Calculated properties

antiparallel bilayer of GaSe-type InS on ZrSe2 midway between AbC AccA and AbC BaaB stacking, stacking sequence read from the bottom up, capital letters denote anions, lattice-matched by strain / optB86b-vdW (remark: not checked against measurements; sensitive to the choice of valence shells) / energy relative to AbC AccA stacking: 21.36 meV per unit cell / d_int (distance between the layers' facing atomic planes): 3.124 Å